[DD-r²SCAN] beta-silicon nitride, hydrogen–boron defect pair (Hᵢ–B_Si), net spin 0 μB at charge 0 and 1 μB at charge -1, in a metastable form at charge 0 (remark: a lower electronic state was found; one charge is never the lowest (negative U); the carrier changes its orbital on the way; one vibration describes it poorly; from an extrapolated curve; such barriers missed their lab check, and real ones can be far lower): activation barrier for capture of an electron at charge 0, Marcus model = 0.28 eV, Marcus barrier for hole capture in charge state -1 = 0.15 eV
[hybrid DFT (HSE06)] monoclinic hafnium oxide in P2₁/c, hydrogen–strontium defect pair (Hᵢ–Sr_Hf), net spin 1 μB at charge -2 and 0 μB at charge -3 (remark: one charge is never the lowest (negative U); the pair isn't bound at some charges; one vibration describes it poorly; the host also self-traps holes; such barriers missed their lab check, and real ones can be far lower): Marcus barrier for hole capture in charge state -3 = 0.10 eV
[HISS] Si (silicon), substitutional scandium, net spin 0 μB at charge +1 and 1 μB at charge 0, in a metastable form at charge 0 (remark: it has rearranged away from the named sites; such barriers missed their lab check, and real ones can be far lower): activation barrier for capture of an electron at charge +1, Marcus model = 1.91 eV, classical hole capture barrier at charge 0 from the configuration coordinate diagram = 0.58 eV, Marcus barrier for hole capture in charge state 0 = 0.42 eV
[HISS] alpha-quartz SiO2 in P3221, S on O's site next to a vacancy of O, net spin 0 μB at charge 0 and 1 μB at charge -1 (remark: the same atoms are lower as another defect; from an extrapolated curve; such barriers missed their lab check, and real ones can be far lower): activation barrier for capture of an electron at charge 0, Marcus model = 0.20 eV
[HISS] beta-Ga2O3 in C2/m, Ni on Ga's site, on the Ga site with 6 O neighbours at a mean 2.00 Å, net spin 0 μB at charge +1 and 1 μB at charge 0 (remark: such barriers missed their lab check, and real ones can be far lower): activation barrier for capture of an electron at charge +1, Marcus model = 1.98 eV
[DD-r²SCAN] GaN (gallium nitride), hydrogen–arsenic defect pair (Hᵢ–As_N), net spin 1 μB at charge 0 and 0 μB at charge -1, in a metastable form at charge 0 (remark: one charge is never the lowest (negative U); other motions may carry the capture; the carrier moves to other atoms on the way, and a lower barrier may exist; such barriers missed their lab check, and real ones can be far lower): Marcus barrier for hole capture in charge state -1 = 0.46 eV